Simulation summary

[PBE] ordered AlP0.5As0.5 (R3m, no. 160), ε_biax = -1.2% in the (0001) plane: theoretical minimum direct band gap = 2.196 eV
[LDA] SnSSe (P2_1/m, no. 11), ε_biax = +0.8% in the (100) plane: theoretical minimum direct band gap = 0.748 eV